Simulation summary

## Pd7Se4 [P21212]
r²SCAN results
modulus of rigidity: 29 GPa
Young's modulus: 81 GPa

## TlMg3Y4 [R-3m, rhombohedral]
r²SCAN results
E_f: -0.2 eV per atom

## Al9Fe2 [P2_1/c, monoclinic], (10-2) facet
r²SCAN results
E_surf: 1.4 J/m2

## Re2Ca5N6 [C2/c, monoclinic]
r²SCAN results
total magnetic moment per atom: 0.0 μB/atom

## AlLiNa2F6 [P2_1/c, monoclinic]
r²SCAN results
modulus of rigidity: 37 GPa
Young's modulus: 93 GPa

## Pd5NaSi2 [I4/mmm, tetragonal], (100) facet
r²SCAN results
E_surf: 1.0 J/m2

## CrLiS2 [P-3m1, trigonal]
HSE results
computed electronic band gap: 2.5 eV

## CrIn3F6 [Pnnm, orthorhombic], double counting: following, bands: r2scan, kelvin: 600
r2SCAN+DMFT at 600 K, paramagnetic results
largest long-lived local moment along one axis in paramagnetic DMFT: 2.93 μB
largest instantaneous local magnetic moment along one axis from DMFT: 3.01 μB